DFT results

Calculations on the Mn_Si defect in diamond cubic Si (charge +1, spin 1, about Td symmetry, nucleus: Si with 4 Si at 2.36 Å, 7.69 Å from the atom with the most spin, mean of 12 alike) with DD-PBE0 on HSE06 geometries (remark: may be spin-contaminated; the isotropic part lacks core polarization) yield an A_iso(²⁹Si) of 0.78 MHz and a ²⁹Si anisotropic HFCC A_aniso (A∥ = A_iso + 2A_aniso) of 0.65 MHz.
With PBEsol on HSE06 geometries, we obtain for the B_Si-V_O associate in low quartz (O₂Si) (charge 0, spin 1/2, about C1 symmetry, nucleus: Si with 3 O at 1.62 to 1.63 Å, with the most spin) (remark: the isotropic part lacks core polarization) an A_iso(²⁹Si) of -1137 MHz and a ²⁹Si anisotropic HFCC A_aniso (A∥ = A_iso + 2A_aniso) of -53.9 MHz.
With DD-PBE0 on HSE06 geometries, we obtain for the C_Si-P_Si associate in β-N₄Si₃ (P6₃/m) (charge 0, spin 1/2, about C1 symmetry, nucleus: Si with 4 N at 1.73 to 1.77 Å, 3.0 Å from the atom with the most spin) (remark: the isotropic part lacks core polarization) an A_iso(²⁹Si) of -73.0 MHz and a ²⁹Si anisotropic HFCC A_aniso (A∥ = A_iso + 2A_aniso) of -4.02 MHz.
Calculations on Ti on Si's site in Si2N2O (Cmc21) (charge -1, spin 1/2, about C1 symmetry, nucleus: Si with 1 O at 1.63 Å and 3 N at 1.67 to 1.74 Å, 3.02 Å from the atom with the most spin) with DD-PBE0 on HSE06 geometries (remark: the isotropic part lacks core polarization) yield an A_iso(²⁹Si) of -12.7 MHz and a ²⁹Si anisotropic HFCC A_aniso (A∥ = A_iso + 2A_aniso) of -1.17 MHz.
With hybrid DFT (HSE06), we obtain for Si on C's site next to a vacancy of C in 4H-SiC (P63mc) (4H polytype, charge +1, spin 1/2, on the quasi-cubic site of C and the quasi-cubic site of C, about C1 symmetry, nucleus: Si with 3 C at 1.87 to 1.92 Å and 1 Si at 2.56 Å, 3.3 Å from the atom with the most spin) (remark: the isotropic part lacks core polarization) an A_iso(²⁹Si) of -35.4 MHz and a ²⁹Si anisotropic HFCC A_aniso (A∥ = A_iso + 2A_aniso) of -6.93 MHz.
Calculations on interstitial Si in zinc-blende SiGe (F-43m) (an ordered alloy, charge +1, spin 1/2, about C1 symmetry, nucleus: Si with 3 Ge at 2.35 to 2.49 Å and 1 Si at 2.41 Å, with the most spin) with PBEsol on HSE06 geometries (remark: this charge is never the stable one; sensitive to the k-mesh; rough, as it's sensitive to the k-mesh; the isotropic part lacks core polarization) yield an A_iso(²⁹Si) of -46.0 MHz and a ²⁹Si anisotropic HFCC A_aniso (A∥ = A_iso + 2A_aniso) of -23.3 MHz.
With DD-PBE0 on HSE06 geometries, we obtain for the V_O-Hᵢ associate in zircon-type HfO₄Si (charge -2, spin 1/2, about C1 symmetry, nucleus: Si with 4 O at 1.58 to 1.64 Å, 3.23 Å from the atom with the most spin) (remark: the isotropic part lacks core polarization) an A_iso(²⁹Si) of -13.9 MHz and a ²⁹Si anisotropic HFCC A_aniso (A∥ = A_iso + 2A_aniso) of -1.01 MHz.